- the transition state of the gas-phase oxidative addition Rh(C2H4)2(acac) + CH3OH → RhH(C2H4)2(CH3O)(acac), singlet path; acac: acetylacetonate: ωB97X-D3(BJ) magnitude of the imaginary frequency 1161 cm-1, total Hirshfeld charge on the first reactant's atoms 0.20 e
- clean W(110), C atom (bonded to 3 H and Ga) of intact adsorbed GaMe3, 0.88 nm⁻² coverage: RPBE ΔSCF on r2SCAN+rVV10 geometries (remark: not checked against measurements; at best metastable, as a reacted form is lower) core-level C 1s binding-energy shift (relative to C bonded to 3 H and Ga in gaseous GaMe3, after adding the adsorbate-free surface's work function) -1.46 eV
- the gas-phase dissociation P(NH2)(OtBu)2⁺ → P(NH2)(OtBu) + OtBu⁺ (rearranged): ωB97M-V//ωB97X-D3(BJ) (remark: not checked against measurements) dissociation energy at 0 K 2.39 eV
- O vacancy with 2 H atoms added near the interface between orthorhombic Hf0.5Zr0.5O2(100) and amorphous SiO2, in the amorphous SiO2, 1.9 Å away from interface 1: r²SCAN (remark: one site in one model; the defect moves or rebonds away from this site; a nearby site is lower; a lower state of another sort isn't counted; the passivant doesn't stay bonded at the defect; not checked against measurements) binding energy (positive if bound) relative to 2 separate atoms of interstitial H 2.8 Å into the amorphous SiO2 (Fermi level at the VBM of orthorhombic Hf0.5Zr0.5O2) 0.44 eV
- molybdenum hemicarbide [Pbcn], ζ-Fe2N structure type, a < c < b setting, uniaxial tensile stress along [001] with all other stress components relaxed to zero: r²SCAN stiffness of the softest long-wavelength acoustic wave (at 10% tensile strain) 79.4 GPa, stiffness of the softest long-wavelength acoustic wave (at 12.5% tensile strain) 55.3 GPa
- gaseous dimethyl ether (Me2O), O atom (bonded to 2 C), single molecule in vacuum: CCSD(T) with a fixed core hole on r2SCAN+rVV10 geometries core-level O 1s binding-energy shift (relative to O bonded to 2 H in gaseous H2O) -1.25 eV
- monoclinic ZrO2(001) hydroxylated to 7.5 bridged OH groups/nm², C atom (in C2H3O2; bonded to 3 H and C) of reacted acetic acid (split into C2H3O2 (on Zr) and H (on O)), 0.93 nm⁻² coverage: PBEsol ΔSCF on r2SCAN+rVV10 geometries (remark: its lab check passed, but had no case like this; other products may be lower) core-level C 1s binding energy (from the vacuum level of the adsorbate-free surface, calibrated to one measured line) 290.04 eV
- the gas-phase oxidative addition Ir(acac)(cod) + N2H4 → Ir(acac)(NH2)2(cod), acac: acetylacetonate, cod: 1,5-cyclooctadiene: transition-state theory with Eckart tunneling on r2SCAN-D4//ωB97X-D3(BJ) (remark: the same calculation in ωB97M-V missed its lab check on rates; spin-contaminated; may be far slower at low pressure) log10 of the rate constant in cm³ molecule⁻¹ s⁻¹ (100 °C, high-pressure limit) -34.0, log10 of the rate constant in cm³ molecule⁻¹ s⁻¹ (200 °C, high-pressure limit) -30.0, log10 of the rate constant in cm³ molecule⁻¹ s⁻¹ (300 °C, high-pressure limit) -27.3, log10 of the rate constant in cm³ molecule⁻¹ s⁻¹ (400 °C, high-pressure limit) -25.3
- amorphous Ga-Zn mixed oxide with a molar Ga-to-Zn ratio of 5:1, O atom (bonded to 3 Ga; 2.72 Å from the defect) at an O vacancy holding one H (charge -1; as H on metal; the missing O was bonded to 3 Ga; nearest metals Ga at 1.6 Å, Ga at 1.7 Å, Ga at 2.1 Å, Ga at 3.2 Å and Ga at 3.6 Å): r²SCAN (remark: such values missed their lab check; a learned potential made the glass; metals trap two of the electrons) quadrupole coupling C_Q of ¹⁷O 4.90 MHz, field-gradient asymmetry η 0.61
- VN [P-6m2], interstitial In: PBEsol on r2SCAN geometries (remark: not checked against measurements; a structure wasn't relaxed in its final electronic state; it pushes an atom of V off its site) solution energy (against bulk In) 15.82 eV
- In2O3 with an amorphous structure, O atom (bonded to 4 In at 2.12 to 2.23 Å) (the higher in coupling of 2 such), defect-free, melt-quenched sample 7: r2SCAN with semicore states (remark: such values missed their lab check; a learned potential made the glass) quadrupole coupling C_Q of ¹⁷O 2.22 MHz
- monoclinic HfO2, Tc substitutional on Hf, charge +3, atom: Hf with 7 O at 2.03 to 2.32 Å, 4.0 Å from the defect: r2SCAN ΔSCF (remark: such values missed their lab check, which had only other elements; the frozen core may make Hf's shifts 10 to 20% too large) core-level Hf 4f binding-energy shift (relative to the perfect crystal) 0.77 eV, initial-state part of the Hf 4f shift (relative to the perfect crystal) 0.79 eV, final-state (screening) part of the Hf 4f shift (relative to the perfect crystal) -0.02 eV
- reaction Ni(CO)* → Ni* + CO* on Ni-terminated δ-Ni2Si(100) (axes b < a < c) precovered with 15.3 Si per nm², slab cell with a surface area of 1.05 nm²: harmonic transition-state theory on rev-vdW-DF2 (remark: this method missed its lab check on clean surfaces' barriers; the surface itself rearranges; the barrier may be far too high, as the path may not begin at the reactant's lowest pose) log10 of the backward rate constant in s⁻¹ (300 °C, per site at unit coverages) 11.6
- S substituting for Co at the coincidence interface of Si-terminated CoSi2(111) with bcc Ta(110), A = 1.22 nm² per solute, coincidence lattice of 5:8 surface meshes, azimuthal rotation 24.7°, Ta strained by 0.5% and -1.5%: r²SCAN (remark: not checked against measurements; an idealized interface, with no sites tried inside the Ta; the solute relaxes over 1 Å off that site) segregation energy from a substitutional site in bulk CoSi2 (negative if bound) (most stable site) -0.19 eV
- aluminium nitride, N–Hf complex (N_i–Hf_Al), charge state -2: r²SCAN Bader charge of N (one atom 3.0 Å from the defect's centre) -2.35 e, Bader charge of Al (one atom 3.0 Å from the defect's centre) 2.42 e, Bader charge of Al (one atom 3.3 Å from the defect's centre) 2.40 e, Bader charge of N (mean over 2 atoms 3.4 Å from the defect's centre) -2.39 e, Bader charge of Al (one atom 3.5 Å from the defect's centre) 2.39 e, Bader charge of Al (one atom 4.7 Å from the defect's centre) 2.39 e
- product complex of Nb(N(CH3)2)5 + CH3OH → Nb(N(CH3)2)4(CH3O) + HN(CH3)2 (gas-phase protolysis), in the singlet electronic state: PBE0-D3(BJ)//ωB97X-D3(BJ) (remark: not checked against measurements) enthalpy at 298 K relative to the separated reactants -93.9 kJ/mol
- amorphous In-Ga mixed oxide with a molar In-to-Ga ratio of 1:2, O atom (bonded to 3 Ga; 3.43 Å from the defect) at an O vacancy (charge 0; the missing O was bonded to 1 In and 2 Ga; nearest metals Ga at 1.5 Å, In at 1.9 Å, Ga at 2.4 Å, In at 3.2 Å and Ga at 3.6 Å): r²SCAN (remark: such values missed their lab check; a learned potential made the glass) quadrupole coupling C_Q of ¹⁷O 4.25 MHz, field-gradient asymmetry η 0.58
- bare (010)-oriented β-Ga2O3 surface, surface Ga atom (bonded to 3 O, and to N of the adsorbate; 0.1 Å below the adsorbate-free surface's top heavy atom) beside the adsorbed product of the step NH3 → NH2* + H* (NH3 dissociates at a bond to H), 0.73 nm⁻² coverage: HSE06 ΔSCF on r2SCAN+rVV10 geometries (remark: its lab check passed, but had no case like this; the surface is metastable, as it has a lower form; its calibration, in a metal, may not carry over; the product may have lower forms) core-level Ga 2p3/2 binding energy (from the vacuum level of the adsorbate-free surface, calibrated to one measured line) 1123.94 eV
- rutile germanium(IV) oxide [P42/mnm], substitutional N impurity at the O site (NO), net magnetization 1 μB (q = +4), 0 μB (q = +3), metastable geometry for q = +3: HISS + one-dimensional multiphonon theory with HSE06 coupling (remark: it has rearranged away from the named sites; the same atoms are lower as another defect; one charge is never the lowest (negative U); other routes probably dominate; depends on where the coupling is taken; such values missed their lab check badly, and real capture can be far faster) direct multiphonon capture cross-section at 300 K (electron capture at charge +4) 1.4e-18 cm²
- α-cristobalite SiO2(101) surface with 4.9 single silanol groups/nm², reaction O-BCl2* + H2O2 → O-BCl(OOH)* + HCl (co-reactant's ligand exchange; following O-H* + BCl3 → O-BCl2* + HCl; the grafted B is bonded to one O of the surface), A_cell = 1.63 nm²: RPBE//r2SCAN+rVV10 (remark: not checked against measurements) adsorption energy before reaction (negative if bound) -0.14 eV, reaction energy (from the separated reactants to the separated products) -0.35 eV, reaction energy (from the separated reactants to the separated products, at the best site found) -0.59 eV, reaction energy (from the separated reactants to the adsorbed products, before desorption) -0.48 eV, desorption energy of the gaseous product 0.13 eV
- perovskite cell of 8 SrTiO3 units with co-substitution of 6 Sr by Ba and 6 Ti by Zr, one quasirandom supercell, relaxed to zero stress, Cm, pseudocubic axes chosen so that a ≤ b ≤ c: PBEsol on r2SCAN+rVV10 geometries (remark: not checked against measurements) mean Born effective charge of O along a -2.98 e, mean Born effective charge of O along b -2.98 e, mean Born effective charge of O along c -2.84 e
- the reaction CH3NC(CH3)NCH* → CH2NC(CH3)NCH* + H* on Al/Ru-terminated RuAl(110): harmonic transition-state theory on RPBE//rev-vdW-DF2 log10 of the forward rate constant in s⁻¹ (200 °C) 3.7, log10 of the forward rate constant in s⁻¹ (300 °C) 5.2, log10 of the forward rate constant in s⁻¹ (400 °C) 6.2, log10 of the backward rate constant in s⁻¹ (300 °C, per site at unit coverages) 6.8
- gas-phase reaction Al(CH3CH(CH2)CH3)2(Me-amd) → Al(CH3CH(CH2)CH3)(Me-amd)(CH3) + CH3CHCH2, Me-amd: N,N'-dimethylacetamidinate: PBE0-D3(BJ) (remark: the same calculation in ωB97M-V missed its lab check on main-group barriers) activation entropy at 298 K and 1 bar (one step) -2 J/(mol K)
- amorphous-phase ZrSiO4, reaction Si-O + NH3 → Si-NH2 + H-O of one molecule with one Si-O bond, minimum from a search over such bonds: r2SCAN+rVV10 (remark: barely checked against measurements; a learned potential made the glass; probably about 0.2 eV too low, to judge by coupled cluster on molecules; the search is unsure in glasses with a metal; a higher saddle may lie on the way) transition-state energy (relative to the free gas and the empty glass) 0.04 eV
- Al2O3 film on the Al0.25Ga0.75N(0001) substrate, interstitial H (charge +1; 0.7 Å into the amorphous Al2O3 from the interface at the Ga face (0001) of Al0.25Ga0.75N; nearest its centre are H at 0.0 Å, H at 0.8 Å and O at 2.2 Å) in a stack: PBEsol on HSE06 geometries (remark: atoms' shifts narrowly missed their lab check; one small model of the interface; the glass has partly ordered; a bond of the stack has broken) initial-state O 1s binding-energy shift caused by the defect (one atom 2.2 Å from the defect's centre) 0.37 eV, initial-state Ga 2p binding-energy shift caused by the defect (one atom 2.3 Å from the defect's centre) 1.45 eV, initial-state N 1s binding-energy shift caused by the defect (one atom 2.6 Å from the defect's centre) 0.73 eV, initial-state Al 2p binding-energy shift caused by the defect (one atom 2.6 Å from the defect's centre) 0.41 eV, initial-state O 1s binding-energy shift caused by the defect (one atom 2.7 Å from the defect's centre) 0.47 eV, initial-state O 1s binding-energy shift caused by the defect (one atom 2.9 Å from the defect's centre) 0.27 eV
- missing O atom near the interface of an Al2SiO5 film on GaN(0001), 3.0 Å into the amorphous Al2SiO5 from interface 1, the Ga face, (0001), of GaN against Al2SiO5, total charge 0, reaction: the O vacancy + H2 → 2 H on its cations: r2SCAN + transition-state theory with a kT/h prefactor (remark: one path at one site in one model; may include a change elsewhere in the stack; not checked against measurements) log10 of the zero-point-corrected forward rate per second (at 125 °C) 2.8, log10 of the zero-point-corrected forward rate per second (at 400 °C) 7.2, log10 of the zero-point-corrected reverse rate per second (at 125 °C) -3.4, log10 of the zero-point-corrected reverse rate per second (at 400 °C) 3.5
- O-deficient site (V_O) with added F close to the a-Al2O3/a-SiO2 interface, in the amorphous SiO2, 1.7 Å away from interface 1: r²SCAN (remark: one site in one model; includes a wider rearrangement of the stack; the same calculation in HSE06 missed its lab check) transition level above valence band of amorphous Al2O3 (+1/-1) 3.74 eV
- ordered Hf0.5Zr0.5O2 [Pc], N–N complex (NO–NO), polar orthorhombic phase, Hf and Zr in alternate (001) planes, charge +3, spin 1/2, on the O site with 2 Hf and 1 Zr at a mean 2.11 Å and the O site with 2 Hf and 2 Zr at a mean 2.19 Å, about C1 symmetry, nucleus: O with 2 Hf at 2.04 to 2.15 Å and 1 Zr at 2.18 Å, 2.61 Å from the atom with the most spin: DD-PBE0 on HSE06 geometries isotropic ¹⁷O hyperfine coupling a -9.77 MHz, axial ¹⁷O hyperfine coupling b (A∥ = a + 2b) -3.98 MHz, quadrupole coupling eQVzz/h of ¹⁷O 0.96 MHz, net spin on the atom (in its Voronoi cell) 0.024 electrons
- Si(100)-(2×1) slab fully F-capped at the dimers, one F per dimer atom, etch step (*Si)2(*SiF)CF + F(g) → (*Si)2CF2 + *SiF• (F• breaking the C-Si dimer bond, from the C side; C in place of the reacting Si atom), 1.18 nm² slab cell: HSE06-D3(BJ)//r2SCAN+rVV10 (remark: not checked against measurements; other bonds change too) reaction energy (from the separated reactants to the product) -4.33 eV
- additional nickel atom in an amorphous Si-rich SiN:H matrix with 13 atomic percent hydrogen, averaged over cells with only the lowest-energy site of each counted: r2SCAN+rVV10 on r2SCAN geometries (remark: not checked against measurements; the glass is a bond-switching model; charge or spin leaves the guest in some cells) transition level above valence band (0/-1) 1.87 eV
- amorphous Ga-Zn mixed oxide with a molar Ga-to-Zn ratio of 2:1, Ga atom (bonded to 5 O; 3.64 Å from the defect) at interstitial H (charge -1; as H on metal; nearest metals Ga at 1.6 Å, Zn at 2.1 Å, Zn at 2.8 Å, Ga at 2.9 Å and Zn at 3.5 Å): HSE06 on r2SCAN geometries (remark: such values missed their lab check; a learned potential made the glass; usually not the lowest form at this charge; includes a lasting rearrangement of the glass) quadrupole coupling C_Q of ⁷¹Ga 25.7 MHz
- InN (000-1) surface, 2×2, In adatoms, otherwise adsorbate-free, reaction GaCl(g) → GaCl* (adsorption of a growth species), in-plane supercell area 1.30 nm²: RPBE//r2SCAN+rVV10 (remark: not checked against measurements; a bond of the slab itself opens) adsorption energy (negative if bound) -2.27 eV